DFT results

Formula; System; Functional; Remark; Result
decomposition of surface-bound SiH2F2 to surface-bound SiH2F and fluorine adatom on Mo(111); -; rev-vdW-DF2; it probably has a faster way to split; "r(F···Si) of the scissile bond in the transition structure 2.07 Å; magnitude of the imaginary vibrational wavenumber at the saddle point, slab kept rigid 187 1/cm; q_ads(TS), net Bader charge -0.96 e; ZPE correction to the forward barrier -0.02 eV"
m-HfO2; complex formed by a substitutional N impurity at the O site and an interstitial F atom, charge -1, spin 1/2, on the O site with 3 Hf at a mean 2.08 Å, about C1 symmetry, nucleus: F with 1 N at 2.15 Å, 3 Hf at 2.20 to 2.57 Å and 3 O at 2.34 to 2.46 Å, part of the defect, 2.15 Å from the atom with the most spin; r²SCAN on HSE06 geometries; this charge is never the stable one; site spin magnetisation (Voronoi-cell integration) 0.086 electrons
reaction AlCpCl2* → AlCpCl* + Cl* on Al-terminated RuAl(100); -; RPBE//rev-vdW-DF2; this method puts whole depositions too far uphill; reaction energy relative to isolated adsorbed species, without coadsorbate interactions 0.24 eV
amorphous Si3N4 film surface with NH2 and NH site densities of 4.3 and 4.3 nm⁻², respectively; "reaction [C5H9O2]* + MoO2Cl2 → Cl* + [C5H9O2]MoO2Cl at a full inhibitor layer of pivalic acid (bound by tBuCOOH + NH2* → C5H9O2* + NH3; 3.4 per nm²), less one molecule per cell,, 1.16 nm² slab cell, gas phase at 10 Pa"; transition-state theory on rev-vdW-DF2//r²SCAN+rVV10; "not checked against measurements; from a constrained structure, not a true saddle; its edge-sharing tetrahedra may be unusually reactive; one patch of a glass that a learned potential made; the slab has a lower form; with estimated vibrations"; "lg(r_net / s⁻¹) per site, competing pathways excluded, T = 250 °C -6.8; lg(r_net / s⁻¹) per site, competing pathways excluded, T = 400 °C -5.7; lg(r_net / s⁻¹) per site, competing pathways excluded, T = 550 °C -5.0"
SiOCH, modeled as methylated amorphous SiO2 with 2.8 Si-CH3 and 1.4 OH per nm²; "tricarbonyl(trimethylenemethane)ruthenium adsorbed on a full inhibitor layer of HCOOH (bound by HCOOH + OH* → CHO2* + H2O; 1.4 per nm²), supercell area of 1.45 nm²"; transition-state theory on r²SCAN+rVV10; "not checked against measurements; one patch of a glass that a learned potential made; the slab may have a lower form; with estimated vibrations"; 150 °C rate constant for desorption as the intact molecule, as log10(k/s⁻¹) 12.7
an isolated pair of neutral S and Ge atoms; lowest electronic state found, head-on collision, by centre-of-mass energy; scalar-relativistic Hartree-Fock; not checked against measurements; "r_min(E = 1 eV) 1.611 Å; r_min(E = 3 eV) 1.551 Å; r_min(E = 10 eV) 1.419 Å; r_min(E = 30 eV) 1.226 Å; r_min(E = 100 eV) 0.950 Å; r_min(E = 300 eV) 0.712 Å"
gaseous BeH2; name: beryllium dihydride; ωB97M-V//ωB97X-D3(BJ); -; "hydrogen 1s content of the orbital vacated by vertical electron removal 93 %; contribution from outside the free atoms' occupied shells to the orbital emptied by vertical ionisation 7 %; hole-orbital RMS radius (vertical ionisation) 1.5 Å"
amorphous Al2O3 with 7.2 OH/nm²; reaction OH* + pyrrole → NC4H4* + H2O, 1.11 nm² slab cell, gas phase at 10 Pa; transition-state theory on ωB97M-V//r²SCAN+rVV10; "not checked against measurements; one patch of a glass that a learned potential made; other bonds change too; the slab has a lower form"; "Arrhenius activation energy of the gaseous product's desorption step, 250 °C 0.93 eV; log10 of the desorption rate constant of the gaseous product in s⁻¹ at 250 °C 7.4"